## Cu5O4 (Cmmm)
r2SCAN+U results
calculated VBM–CBM gap: 0.58 eV

## Mg2SiO4 (Pbam)
HSE06 results
calculated VBM–CBM gap: 6.53 eV
observed: Mg2SiO4 (forsterite, Pnma): band gap = 7.8 eV

## Rb3K11(Se3)(PO4)4 (#1)
HSE06 results
calculated VBM–CBM gap: 1.95 eV

## Ag2HfVO5 (R-3)
r2SCAN+U results
calculated VBM–CBM gap: 0.00 eV

## Tl2CdSnTe4 (#121)
G0W0 with spin-orbit coupling results
calculated VBM–CBM gap: 0.93 eV

## Sr8Ru4WTeO24 (#2)
HSE06 results
calculated VBM–CBM gap: 2.51 eV

## Cu2GaAlS4 (I-4)
HSE06 results
calculated VBM–CBM gap: 2.61 eV

## HfFe3 (#166)
r2SCAN results
calculated VBM–CBM gap: 0.00 eV

## KLi2AlSi4O10F2 (#5)
HSE06 results
calculated VBM–CBM gap: 7.47 eV

## Al2Te5 (#12)
HSE06 results
calculated VBM–CBM gap: 1.43 eV

## MgSe (#140)
DD-RSH-CAM with spin-orbit coupling results
calculated VBM–CBM gap: 3.82 eV
observed: MgSe (zinc blende, F-43m): band gap = 4.05 eV (300 K)

## CrSiO4(TeO3) (#166)
r2SCAN+rVV10 results
calculated VBM–CBM gap: 2.09 eV